With ωB97M-V/C-PCM//B3LYP-D4, we obtain for the conversion of Si(CH<sub>3</sub>)(OSiH<sub>3</sub>)<sub>3</sub> and H<sub>2</sub>O to Si(OH)(CH<sub>3</sub>)(OSiH<sub>3</sub>)<sub>2</sub> and SiH<sub>3</sub>(OH) in an aqueous medium (undissociated molecules at 1 mol/L in pure water, no explicit solvent) (remark: checked against only a few measurements) a Gibbs energy of reaction at 25 °C of 5.9 kJ/mol.
With DLPNO-CCSD(T)/CBS//B3LYP-D4 plus ωB97M-V/SMD solvation, we obtain for the conversion of H<sub>2</sub>O and GeH<sub>2</sub>F(GeH<sub>3</sub>) to H<sub>2</sub> and GeHF(OH)(GeH<sub>3</sub>) in an aqueous medium (undissociated molecules at 1 mol/L in pure water, no explicit solvent) (remark: checked against only a few measurements) a Gibbs energy of reaction at 25 °C of -15.7 kJ/mol.
With PBE0-D3(BJ)/SMD//B3LYP-D4, we obtain for HF + In(OH)<sub>2</sub>(NHInF(OH)(H<sub>2</sub>O))(H<sub>2</sub>O) = In(OH)<sub>2</sub>(NH<sub>2</sub>)(H<sub>2</sub>O) + InF<sub>2</sub>(OH)(H<sub>2</sub>O) (aqueous, left to right) (undissociated molecules at 1 mol/L in pure water, no explicit solvent) (remark: checked against only a few measurements; the continuum hydrates HF too weakly) a Gibbs energy of reaction at 25 °C of -21.8 kJ/mol.
With ωB97M-V/C-PCM//B3LYP-D4, we obtain for the conversion of H<sub>2</sub>O and GeH(GeH<sub>3</sub>)<sub>2</sub>(SiH<sub>3</sub>) to H<sub>2</sub> and Ge(OH)(GeH<sub>3</sub>)<sub>2</sub>(SiH<sub>3</sub>) in an aqueous medium (undissociated molecules at 1 mol/L in pure water, no explicit solvent) (remark: checked against only a few measurements) a Gibbs energy of reaction at 25 °C of 9.4 kJ/mol.
Calculations on HBr + Al(OH)<sub>2</sub>(OAl(OH)<sub>2</sub>(H<sub>2</sub>O))(H<sub>2</sub>O) = AlBr(OH)<sub>2</sub>(H<sub>2</sub>O) + Al(OH)<sub>3</sub>(H<sub>2</sub>O) (aqueous, left to right) (undissociated molecules at 1 mol/L in pure water, no explicit solvent) with DLPNO-CCSD(T)/CBS//B3LYP-D4 plus ωB97M-V/SMD solvation (remark: checked against only a few measurements) yield a Gibbs energy of reaction at 25 °C of -2.3 kJ/mol.
With LC-ωPBE-D3(BJ)/SMD//B3LYP-D4, we obtain for the conversion of CH<sub>3</sub>C(O)OOH and GeF(OH)<sub>2</sub>(SiH<sub>3</sub>) to CH<sub>3</sub>COOH and GeF(OH)<sub>2</sub>(OSiH<sub>3</sub>) in an aqueous medium (undissociated molecules at 1 mol/L in pure water, no explicit solvent) (remark: checked against only a few measurements) a Gibbs energy of reaction at 25 °C of -432.6 kJ/mol.
With ωB97M-V/C-PCM//B3LYP-D4, we obtain for the aqueous reaction H2O + SiH(GeH3)(SiH3)2 → SiH(OH)(GeH3)(SiH3) + SiH4 (undissociated molecules at 1 mol/L in pure water, no explicit solvent) (remark: checked against only a few measurements) a Gibbs energy of reaction at 25 °C of -65.9 kJ/mol.
With LC-ωPBE-D3(BJ)/SMD//B3LYP-D4, we obtain for the reaction of Hf(OH)<sub>3</sub>(OHf(OH)<sub>3</sub>) with HCl in water to yield HfCl(OH)<sub>3</sub> and Hf(OH)<sub>4</sub> (undissociated molecules at 1 mol/L in pure water, no explicit solvent) (remark: checked against only a few measurements) a Gibbs energy of reaction at 25 °C of -36.1 kJ/mol.
With LC-ωPBE-D3(BJ)/SMD//B3LYP-D4, we obtain for the aqueous reaction H11N7Si4 (SMILES N[Si]12N[SiH]3N[SiH](N[SiH](N3)N1)N2) + H3PO4 → H14N7O4PSi4 (SMILES N[SiH]1N[SiH]2N[SiH](N1)N[Si](N)(OP(=O)(O)O)N2) (undissociated molecules at 1 mol/L in pure water, no explicit solvent) (remark: checked against only a few measurements) a Gibbs energy of reaction at 25 °C of -139.6 kJ/mol.
Calculations on the conversion of H<sub>2</sub>O<sub>2</sub> and SiF(OH)(SiH<sub>3</sub>)<sub>2</sub> to H<sub>2</sub>O and SiF(OH)(SiH<sub>3</sub>)(OSiH<sub>3</sub>) in an aqueous medium (undissociated molecules at 1 mol/L in pure water, no explicit solvent) with ωB97M-V/C-PCM//B3LYP-D4 (remark: checked against only a few measurements) yield a Gibbs energy of reaction at 25 °C of -549.8 kJ/mol.
With DLPNO-CCSD(T)/CBS//B3LYP-D4 plus ωB97M-V/SMD solvation, we obtain for the aqueous reaction HF + SiF2(NH2)(N(SiH3)2) → SiF3(NH2) + SiH3(NHSiH3) (undissociated molecules at 1 mol/L in pure water, no explicit solvent) (remark: checked against only a few measurements; the continuum hydrates HF too weakly) a Gibbs energy of reaction at 25 °C of -68.0 kJ/mol.
Calculations on the conversion of Si(CH<sub>3</sub>)<sub>2</sub>(OSiH<sub>3</sub>)<sub>2</sub> and HF to SiF(CH<sub>3</sub>)<sub>2</sub>(OSiH<sub>3</sub>) and SiH<sub>3</sub>(OH) in an aqueous medium (undissociated molecules at 1 mol/L in pure water, no explicit solvent) with r2SCAN-D4/SMD//B3LYP-D4 (remark: checked against only a few measurements; the continuum hydrates HF too weakly) yield a Gibbs energy of reaction at 25 °C of -35.9 kJ/mol.
With ωB97M-V/SMD//B3LYP-D4, we obtain for the conversion of Si(CH<sub>3</sub>)(NH<sub>2</sub>)<sub>2</sub>(NHSiH<sub>3</sub>) and HF to SiF(CH<sub>3</sub>)(NH<sub>2</sub>)<sub>2</sub> and SiH<sub>3</sub>(NH<sub>2</sub>) in an aqueous medium (undissociated molecules at 1 mol/L in pure water, no explicit solvent) (remark: checked against only a few measurements; the continuum hydrates HF too weakly) a Gibbs energy of reaction at 25 °C of -87.0 kJ/mol and an electronic energy of reaction of -80.1 kJ/mol.
Calculations on the conversion of NH<sub>2</sub>OH and SiH<sub>2</sub>(SiH<sub>3</sub>)<sub>2</sub> to SiH<sub>2</sub>(ONH<sub>2</sub>)(SiH<sub>3</sub>) and SiH<sub>4</sub> in an aqueous medium (undissociated molecules at 1 mol/L in pure water, no explicit solvent) with ωB97M-V/SMD//B3LYP-D4 (remark: checked against only a few measurements) yield a Gibbs energy of reaction at 25 °C of -64.1 kJ/mol and an electronic energy of reaction of -59.9 kJ/mol.
With LC-ωPBE-D3(BJ)/SMD//B3LYP-D4, we obtain for the Si(NH<sub>2</sub>)<sub>4</sub> + H<sub>2</sub>SO<sub>4</sub> reaction leading to NH<sub>3</sub> + Si(NH<sub>2</sub>)<sub>3</sub>(OS(O)<sub>2</sub>(OH)) in an aqueous medium (undissociated molecules at 1 mol/L in pure water, no explicit solvent) (remark: checked against only a few measurements) a Gibbs energy of reaction at 25 °C of -135.4 kJ/mol.
Calculations on the aqueous reaction H15FSi10 (SMILES F[Si]12[SiH2][SiH]3[SiH2][SiH]([SiH2][SiH]([SiH2]3)[SiH2]1)[SiH2]2) + H2O2 → H15FOSi10 (SMILES F[Si]12O[SiH2][SiH]3[SiH2][SiH]([SiH2][SiH]([SiH2]3)[SiH2]1)[SiH2]2) + H2O (undissociated molecules at 1 mol/L in pure water, no explicit solvent) with r2SCAN-D4/SMD//B3LYP-D4 (remark: checked against only a few measurements) yield a Gibbs energy of reaction at 25 °C of -488.8 kJ/mol.
With ωB97M-V/SMD//B3LYP-D4, we obtain for the conversion of CH<sub>3</sub>C(O)OOH and Si(OH)<sub>3</sub>(CH<sub>2</sub>SiH<sub>3</sub>) to CH<sub>3</sub>COOH and Si(OH)<sub>3</sub>(OCH<sub>2</sub>SiH<sub>3</sub>) in an aqueous medium (undissociated molecules at 1 mol/L in pure water, no explicit solvent) (remark: checked against only a few measurements) a Gibbs energy of reaction at 25 °C of -310.3 kJ/mol and an electronic energy of reaction of -317.0 kJ/mol.
With r2SCAN-D4/SMD//B3LYP-D4, we obtain for the conversion of H<sub>2</sub>O<sub>2</sub> and Ga(OH)<sub>2</sub>(AsH<sub>2</sub>)(H<sub>2</sub>O) to H<sub>2</sub>O and Ga(OH)<sub>2</sub>(OAsH<sub>2</sub>)(H<sub>2</sub>O) in an aqueous medium (undissociated molecules at 1 mol/L in pure water, no explicit solvent) (remark: checked against only a few measurements) a Gibbs energy of reaction at 25 °C of -298.9 kJ/mol.
With r2SCAN-D4/SMD//B3LYP-D4, we obtain for the reaction of Ge(OH)<sub>3</sub>(OGe(OH)<sub>3</sub>) with HBr in water to yield GeBr(OH)<sub>3</sub> and Ge(OH)<sub>4</sub> (undissociated molecules at 1 mol/L in pure water, no explicit solvent) (remark: checked against only a few measurements) a Gibbs energy of reaction at 25 °C of -39.9 kJ/mol.
With DLPNO-CCSD(T)/CBS//B3LYP-D4 plus ωB97M-V/SMD solvation, we obtain for the reaction of Si(OH)<sub>3</sub>(OAl(OH)<sub>2</sub>(H<sub>2</sub>O)) with HF in water to yield Si(OH)<sub>4</sub> and AlF(OH)<sub>2</sub>(H<sub>2</sub>O) (undissociated molecules at 1 mol/L in pure water, no explicit solvent) (remark: checked against only a few measurements; the continuum hydrates HF too weakly) a Gibbs energy of reaction at 25 °C of -40.1 kJ/mol.
With r2SCAN-D4/SMD//B3LYP-D4, we obtain for the H<sub>3</sub>PO<sub>4</sub> + GaCl<sub>2</sub>(NH<sub>2</sub>)(H<sub>2</sub>O) reaction leading to NH<sub>3</sub> + P(O)(OH)<sub>2</sub>(OGaCl<sub>2</sub>(H<sub>2</sub>O)) in an aqueous medium (undissociated molecules at 1 mol/L in pure water, no explicit solvent) (remark: checked against only a few measurements) a Gibbs energy of reaction at 25 °C of 20.2 kJ/mol.
With r2SCAN-D4/SMD//B3LYP-D4, we obtain for NH<sub>2</sub>OH + In(OH)<sub>2</sub>(OIn(OH)<sub>2</sub>(H<sub>2</sub>O))(H<sub>2</sub>O) = In(OH)<sub>2</sub>(ONH<sub>2</sub>)(H<sub>2</sub>O) + In(OH)<sub>3</sub>(H<sub>2</sub>O) (aqueous, left to right) (undissociated molecules at 1 mol/L in pure water, no explicit solvent) (remark: checked against only a few measurements) a Gibbs energy of reaction at 25 °C of 20.6 kJ/mol.
With ωB97M-V/C-PCM//B3LYP-D4, we obtain for H<sub>2</sub>O<sub>2</sub> + Sc(OH)<sub>2</sub>(NHSc(OH)<sub>2</sub>(H<sub>2</sub>O))(H<sub>2</sub>O) = Sc(OH)<sub>2</sub>(OOH)(H<sub>2</sub>O) + Sc(OH)<sub>2</sub>(NH<sub>2</sub>)(H<sub>2</sub>O) (aqueous, left to right) (undissociated molecules at 1 mol/L in pure water, no explicit solvent) (remark: checked against only a few measurements) a Gibbs energy of reaction at 25 °C of -60.0 kJ/mol.
With LC-ωPBE-D3(BJ)/SMD//B3LYP-D4, we obtain for the reaction of Si(OH)<sub>3</sub>(OP(O)(OH)<sub>2</sub>) with H<sub>2</sub>O in water to yield H<sub>3</sub>PO<sub>4</sub> and Si(OH)<sub>4</sub> (undissociated molecules at 1 mol/L in pure water, no explicit solvent) (remark: checked against only a few measurements) a Gibbs energy of reaction at 25 °C of -5.6 kJ/mol.
With ωB97M-V/C-PCM//B3LYP-D4, we obtain for the conversion of HCl and In(OH)<sub>2</sub>(AsH<sub>2</sub>)(H<sub>2</sub>O) to AsH<sub>3</sub> and InCl(OH)<sub>2</sub>(H<sub>2</sub>O) in an aqueous medium (undissociated molecules at 1 mol/L in pure water, no explicit solvent) (remark: checked against only a few measurements) a Gibbs energy of reaction at 25 °C of -47.3 kJ/mol.
Calculations on the conversion of H<sub>2</sub>O and GeH(OH)(SiH<sub>3</sub>)<sub>2</sub> to H<sub>2</sub> and Ge(OH)<sub>2</sub>(SiH<sub>3</sub>)<sub>2</sub> in an aqueous medium (undissociated molecules at 1 mol/L in pure water, no explicit solvent) with DLPNO-CCSD(T)/CBS//B3LYP-D4 plus ωB97M-V/SMD solvation (remark: checked against only a few measurements) yield a Gibbs energy of reaction at 25 °C of -12.3 kJ/mol.
With r2SCAN-D4/SMD//B3LYP-D4, we obtain for the aqueous reaction HF + H16OSi10 (SMILES O[Si]12[SiH2][SiH]3[SiH2][SiH]([SiH2][SiH]([SiH2]3)[SiH2]1)[SiH2]2) → H17FOSi10 (SMILES O[Si]1(F)[SiH2][SiH]2[SiH2][SiH]([SiH3])[SiH2][SiH]([SiH2]2)[SiH2]1) (undissociated molecules at 1 mol/L in pure water, no explicit solvent) (remark: checked against only a few measurements; the continuum hydrates HF too weakly) a Gibbs energy of reaction at 25 °C of -83.9 kJ/mol.
With DLPNO-CCSD(T)/CBS//B3LYP-D4 plus ωB97M-V/SMD solvation, we obtain for the conversion of H<sub>2</sub>O<sub>2</sub> and SiHF<sub>2</sub>(OH) to H<sub>2</sub>O and SiF<sub>2</sub>(OH)<sub>2</sub> in an aqueous medium (undissociated molecules at 1 mol/L in pure water, no explicit solvent) (remark: checked against only a few measurements) a Gibbs energy of reaction at 25 °C of -456.4 kJ/mol.
Calculations on the conversion of NH<sub>2</sub>OH and Ge(OH)<sub>3</sub>(OSiH<sub>3</sub>) to Ge(OH)<sub>3</sub>(ONH<sub>2</sub>) and SiH<sub>3</sub>(OH) in an aqueous medium (undissociated molecules at 1 mol/L in pure water, no explicit solvent) with r2SCAN-D4/SMD//B3LYP-D4 (remark: checked against only a few measurements) yield a Gibbs energy of reaction at 25 °C of 12.2 kJ/mol.
With PBE0-D3(BJ)/SMD//B3LYP-D4, we obtain for the aqueous reaction CH3COOH + Si(OH)3(OSiF(OH)2) → SiF(OH)2(OC(O)(CH3)) + Si(OH)4 (undissociated molecules at 1 mol/L in pure water, no explicit solvent) (remark: checked against only a few measurements) a Gibbs energy of reaction at 25 °C of 31.5 kJ/mol.
With DLPNO-CCSD(T)/CBS//B3LYP-D4 plus ωB97M-V/SMD solvation, we obtain for the aqueous exchange reaction with reactants H<sub>3</sub>PO<sub>4</sub> + Ti(OH)<sub>3</sub>(OSi(OH)<sub>3</sub>) and products Ti(OH)<sub>3</sub>(OP(O)(OH)<sub>2</sub>) + Si(OH)<sub>4</sub> (undissociated molecules at 1 mol/L in pure water, no explicit solvent) (remark: checked against only a few measurements) a Gibbs energy of reaction at 25 °C of -6.6 kJ/mol.
Calculations on the conversion of Si(OH)(NH<sub>2</sub>)<sub>2</sub>(OSiH<sub>3</sub>) and H<sub>2</sub>O to Si(OH)<sub>2</sub>(NH<sub>2</sub>)<sub>2</sub> and SiH<sub>3</sub>(OH) in an aqueous medium (undissociated molecules at 1 mol/L in pure water, no explicit solvent) with ωB97M-V/SMD//B3LYP-D4 (remark: checked against only a few measurements) yield a Gibbs energy of reaction at 25 °C of 6.2 kJ/mol and an electronic energy of reaction of 20.0 kJ/mol.